First-principles data

We ran HSE on Ca-site Y (Y_Ca) in perovskite CaTiO3 (Pnma) (1 in 8) and found that its calculated widest gap near the Fermi level is 4.016 eV and its calculated gap between filled and empty levels is 0.000 eV. In experiments on undoped CaTiO3 (Pnma), the band gap is 3.6 eV (approximate).